VASP (PBE) gives 10 µm of 3C-SiC, doped to 2e15 cm⁻³ (remark: an upper limit) a log₁₀ J_tun at breakdown of -20 A/cm².

Band-to-band tunnelling model with HSE06 gap and PBE momentum matrix elements gives hexagonal (2H) AlGaN2 of thickness 10 µm and dopant concentration 2.3·10¹⁶ cm⁻³ a log₁₀ J_tun at breakdown of -13.6 A/cm².

VASP (mBJ) gives an Al3GaAs4 region 1.15 µm thick with a doping level of 1 × 10¹⁵ cm⁻³ (remark: an upper limit) a log₁₀ J_tun at breakdown of -20 A/cm².

VASP (mBJ) gives 1.1 µm of AlGaAs2, doped to 1e15 cm⁻³ (remark: an upper limit) a log₁₀ J_tun at breakdown of -20 A/cm².

VASP (PBE) gives an AlP region 0.65 µm thick with a doping level of 1 × 10¹⁵ cm⁻³ (remark: an upper limit) a log₁₀ J_tun at breakdown of -20 A/cm².

VASP (PBE) gives a 20-µm-thick 4H-BP layer with a doping concentration of 7 × 10¹⁵ cm⁻³ (remark: an upper limit) a log₁₀ J_tun at breakdown of -20 A/cm².

VASP (PBE) gives a 3C-BN voltage-blocking layer 20 µm thick with a dopant concentration of 2·10¹⁵ cm⁻³ (remark: an upper limit) a log₁₀ J_tun at breakdown of -20 A/cm².

VASP (PBE) predicts that a layer of lonsdaleite-structure carbon of thickness 10 µm containing 2×10¹⁵ dopant atoms per cm³ (remark: an upper limit) has a log₁₀ J_tun at breakdown of -20 A/cm².

band-to-band tunnelling in the simulated diode, from HSE06-matched PBE bands predicts that a Ga2AsP region 1.7 µm thick with a doping level of 1 × 10¹⁵ cm⁻³ (remark: an upper limit) has a log₁₀ J_tun at breakdown of -20 A/cm².

band-to-band tunnelling in the simulated diode, from HSE06-matched PBE bands gives a GaAs region 0.92 µm thick with a doping level of 1 × 10¹⁵ cm⁻³ a log₁₀ J_tun at breakdown of -13.1 A/cm².

Band-to-band tunnelling model with HSE06 gap and PBE momentum matrix elements gives hexagonal (2H) AlN of thickness 5 µm and dopant concentration 3·10¹⁶ cm⁻³ a log₁₀ J_tun at breakdown of -10.1 A/cm².

VASP (mBJ) predicts that 9 µm of 2H-BN, doped to 2e15 cm⁻³ (remark: an upper limit) has a log₁₀ J_tun at breakdown of -20 A/cm².

VASP (mBJ) predicts that 1 µm of AlInP2, doped to 1e15 cm⁻³ (remark: an upper limit) has a log₁₀ J_tun at breakdown of -20 A/cm².

VASP (PBE) gives 3 µm of Al3InP4, doped to 1e15 cm⁻³ (remark: an upper limit) a log₁₀ J_tun at breakdown of -20 A/cm².